Compound	Space group	Case	Method	Remark	Result	experimental value
Cu3PS4	P-43m	neutral P vacancy, 32-atom cell, from the pure elements	GGA-PBEsol	-	defect formation energy 2.5 eV	-
monoclinic Au4Sn2Bi3	C2/m, No. 12	-	r2SCAN+SOC	-	density of states within about 0.2 eV of the Fermi level 0.446 states/eV per atom	-
orthorhombic NbWMoCo5	Amm2, No. 38	-	DFT-LDA	-	density of states within about 0.4 eV of the Fermi level 1.149 states/eV per atom; spin polarisation near the Fermi level -0.19 %; largest spin moment on one atom 0.365 μB	-
hexagonal Ti4CrAlC2	P-6m2, No. 187	-	TM	-	density of states within about 0.4 eV of the Fermi level 0.599 states/eV per atom; spin polarisation near the Fermi level 12.76 %; largest spin moment on one atom 2.667 μB	-
Sc5PtNi4	P4/mmm	-	GGA-PBEsol	-	density of states within about 0.2 eV of the Fermi level 0.706 states/eV per atom	-
monoclinic Ga2AlB2P5	Cm, No. 8	(010) slab, slab thickness = 3.5 Å	r2SCAN+D4	-	surface energy 0.9 J/m2	-
monoclinic Cr8B3C	C2, No. 5	-	PET-OMat-S (machine-learned potential)	-	volume 9 Å³/atom	-
TaNb2W2Mo	-	(100) film, about 10 Å thick (on the ordered crystal's own axes), with Al for the outermost Mo	GGA-PBEsol	-	mean distance to the nearest neighbour 2.669 Å; height between the outermost atoms 8.006 Å; distance from a replaced site to the nearest atom of the rest of the film 2.733 Å	-
tetragonal Ga3Al4As7	I-4m2, No. 119	point defect Sn(Ga) (site 1 of 2), site fraction 1/6	HSE	doubtful: it includes the strain energy of another functional's geometry	substitution energy 1.9 eV	-
orthorhombic TiNb2WAl12	Cmm2, No. 35	point defect Ti(Al)^0 (next to 8 Al, 2 Ti and 2 W), periodic cell with 48 atoms	r²SCAN	-	density of states within about 0.4 eV of the Fermi level 0.243 states/eV per atom	-
SrRuSb2	P4/nmm	(100) surface, 4.4 Å film	GGA-PBEsol	-	electron affinity 4.0 eV	-
hexagonal Sc10Ga3Sb3	P-62m, No. 189	point defect Sc(Ga)^0, periodic cell with 32 atoms	r²SCAN	-	density of states within about 0.4 eV of the Fermi level 0.809 states/eV per atom	-
Ba3Ti3PO8	P1	middle pair	vdW-DF3-opt2	doubtful: it includes the strain energy of another functional's geometry	interaction energy of the pair (negative for attraction) -2.803 eV	-
ringwoodite (Mg2SiO4)	-	point defect Sn(Mg), site fraction 1/16	HSE	-	calculated widest gap near the Fermi level 3.060 eV; calculated gap between filled and empty levels 3.038 eV	undoped Mg2SiO4 (forsterite, Pnma): band gap = 7.8 eV
monoclinic Hf2TaNb3W2Si4	Pm, No. 6	-	r²SCAN	-	volume 16 Å³/atom	-
Hf2S	P-3m1	W substituting for Hf, 1 in 18	r²SCAN	-	substitution energy 2.9 eV	-
tetragonal CaRu4Sn6	I-42m, No. 121	(001) slab, slab thickness = 9.8 Å	HSE	doubtful: it includes the strain energy of another functional's geometry	surface energy 1.5 J/m2	-
tetragonal Li2Cd2Ti	P4/m, No. 83	-	GAM	doubtful	volume 19 Å³/atom	-
rhombohedral Bi2Se2Te	R3m, No. 160	two-dimensional structure, 2 ML	rVV10	doubtful	electron affinity 4.8 eV	-
tetragonal Ta2Ru3Al	P4/mmm, No. 123	-	GGA-PBEsol	-	lowest optical phonon at the zone centre (negative if imaginary) 86.91 cm⁻¹	-
IrNi5Zn4	P4/mmm	(101) surface, 5.2 Å film	GGA-PBEsol	doubtful: the cells may differ in a second way, such as a distortion that only some of them made, so their differences needn't come from the stated change	density of states within about 0.2 eV of the Fermi level 0.930 states/eV per atom	-
monoclinic SbSeCl	C2/m, No. 12	two-dimensional structure, 2 ML	rVV10	-	cleavage energy 0.3 J/m2	-
tetragonal TaNbMoMn	P4mm, No. 99	point defect Fe(Mn), site fraction 1/8	r2SCAN+rVV10	-	substitution energy 0.3 eV	-
rhombohedral SrAu2Cu	R-3m, No. 166	(10-10) slab, slab thickness = 7.7 Å	HSE	-	work function 3.4 eV	-